Computed values

the gas-phase ligand exchange TaBr5 + BH3 → TaHBr4 + BH2Br was studied in PBE0-D3(BJ)//ωB97X-D3(BJ) (remark: not checked against measurements), where its reaction enthalpy at 298 K equals 22.0 kJ/mol.